DFT results

crystal; system; functional; remark; result
the gas-phase reaction WO(NEt2)4 → WO(NEt2)3 + NEt2; -; ωB97M(2)//PBE0-D3(BJ); not checked against measurements; bond dissociation enthalpy at 298 K 260.1 kJ/mol
gas-phase reaction ZnMeI → ZnMe + I; -; CCSD(T)//PBE0-D3(BJ); -; bond dissociation enthalpy at 298 K 343.2 kJ/mol
gas-phase reaction WI2 → WI + I; -; PBE0-D3(BJ); -; "bond dissociation enthalpy at 298 K 302.3 kJ/mol; reaction entropy at 298 K and 1 bar 111 J/(mol K)"
gas-phase reaction ZnEt2(NH3) → ZnEt2 + NH3; -; r2SCAN-D4//PBE0-D3(BJ); not checked against measurements; bond dissociation enthalpy at 298 K 33.3 kJ/mol
gas-phase reaction Zn(CH2Ph)Cl → ZnCl + CH2Ph; -; ωB97M(2)//PBE0-D3(BJ); the same calculation in ωB97M-V missed its lab check; bond dissociation enthalpy at 298 K 262.8 kJ/mol
gas-phase reaction ScCp2(OH) → ScCp2 + OH; -; ωB97M(2)//PBE0-D3(BJ); not checked against measurements; bond dissociation enthalpy at 298 K 497.3 kJ/mol
gas-phase reaction AuMe(OH2) → AuMe + H2O; -; ωB97M-V//PBE0-D3(BJ); this method missed its lab check; "bond dissociation enthalpy at 298 K 69.4 kJ/mol; Gibbs energy of reaction at 298 K and 1 bar 35 kJ/mol; Gibbs energy of reaction at 500 K and 1 bar 11 kJ/mol; Gibbs energy of reaction at 700 K and 1 bar -12 kJ/mol"
gas-phase reaction Sb(NMe2)3 → Sb(NMe2)2 + NMe2; -; PBE0-D3(BJ); not checked against measurements; "bond dissociation enthalpy at 298 K 219.1 kJ/mol; reaction entropy at 298 K and 1 bar 205 J/(mol K)"
gas-phase reaction W(O)Me4 → W(O)Me3 + Me; -; r2SCAN-D4//PBE0-D3(BJ); -; bond dissociation enthalpy at 298 K 177.6 kJ/mol
gas-phase reaction Co(MeCp)(C2H4)2 → Co(C2H4)2 + MeCp; -; ωB97M-V//PBE0-D3(BJ); "not checked against measurements; unsure, as CCSD(T) disagrees; spin-contaminated"; "bond dissociation enthalpy at 298 K 267.6 kJ/mol; Gibbs energy of reaction at 298 K and 1 bar 201 kJ/mol; Gibbs energy of reaction at 500 K and 1 bar 156 kJ/mol; Gibbs energy of reaction at 700 K and 1 bar 112 kJ/mol"
gas-phase reaction AsH2Et → AsH2 + Et; -; ωB97M(2)//PBE0-D3(BJ); -; bond dissociation enthalpy at 298 K 261.4 kJ/mol
gas-phase reaction BMe2(OiPr) → BMe2 + OiPr; -; ωB97M(2)//PBE0-D3(BJ); not checked against measurements; bond dissociation enthalpy at 298 K 581.4 kJ/mol
gas-phase reaction Hf(NMe2)3(OCH2CF3) → Hf(NMe2)3 + OCH2CF3; -; ωB97M-V//PBE0-D3(BJ); not checked against measurements; "bond dissociation enthalpy at 298 K 526.2 kJ/mol; Gibbs energy of reaction at 298 K and 1 bar 470 kJ/mol; Gibbs energy of reaction at 500 K and 1 bar 429 kJ/mol; Gibbs energy of reaction at 700 K and 1 bar 387 kJ/mol"
gas-phase reaction TeHMe → TeMe + H; -; ωB97M(2)//PBE0-D3(BJ); spin-orbit coupling is treated only roughly; bond dissociation enthalpy at 298 K 268.1 kJ/mol
the gas-phase reaction Zr(NMe2)4(PH3) → Zr(NMe2)4 + PH3; -; ωB97M(2)//PBE0-D3(BJ); not checked against measurements; bond dissociation enthalpy at 298 K 17.3 kJ/mol
gas-phase reaction Ni(CO)3(OH2) → Ni(CO)3 + H2O; -; PBE0-D3(BJ); this method missed its lab check; "bond dissociation enthalpy at 298 K 18.7 kJ/mol; reaction entropy at 298 K and 1 bar 113 J/(mol K)"
gas-phase reaction TaEt5 → TaEt4 + Et; -; ωB97M(2)//PBE0-D3(BJ); -; bond dissociation enthalpy at 298 K 238.8 kJ/mol
gas-phase reaction GaMe2(OMe) → GaMe(OMe) + Me; -; CCSD(T)//PBE0-D3(BJ); not checked against measurements; bond dissociation enthalpy at 298 K 317.2 kJ/mol
gas-phase reaction SnMe(NMe2)3 → SnMe(NMe2)2 + NMe2; -; PBE0-D3(BJ); not checked against measurements; "bond dissociation enthalpy at 298 K 228.5 kJ/mol; reaction entropy at 298 K and 1 bar 198 J/(mol K)"
gas-phase reaction La(vinyl)Cl2 → LaCl2 + vinyl; -; PBE0-D3(BJ); not checked against measurements; "bond dissociation enthalpy at 298 K 327.7 kJ/mol; reaction entropy at 298 K and 1 bar 163 J/(mol K)"
gas-phase reaction NbOI3 → NbOI2 + I; -; r2SCAN-D4//PBE0-D3(BJ); not checked against measurements; bond dissociation enthalpy at 298 K 301.6 kJ/mol
gas-phase reaction SnH2F2 → SnH2F + F; -; PBE0-D3(BJ); -; "bond dissociation enthalpy at 298 K 478.9 kJ/mol; reaction entropy at 298 K and 1 bar 141 J/(mol K)"
gas-phase reaction Hf(SiCl3)(NMe2)3 → Hf(NMe2)3 + SiCl3; -; ωB97M-V//PBE0-D3(BJ); not checked against measurements; "bond dissociation enthalpy at 298 K 348.3 kJ/mol; Gibbs energy of reaction at 298 K and 1 bar 291 kJ/mol; Gibbs energy of reaction at 500 K and 1 bar 249 kJ/mol; Gibbs energy of reaction at 700 K and 1 bar 208 kJ/mol"
gas-phase reaction Mg(acac)2(thf) → Mg(acac)2 + THF; acac: acetylacetonato, thf: tetrahydrofuran; ωB97M-V//PBE0-D3(BJ); not checked against measurements; "bond dissociation enthalpy at 298 K 56.8 kJ/mol; Gibbs energy of reaction at 298 K and 1 bar 8 kJ/mol; Gibbs energy of reaction at 500 K and 1 bar -27 kJ/mol; Gibbs energy of reaction at 700 K and 1 bar -61 kJ/mol"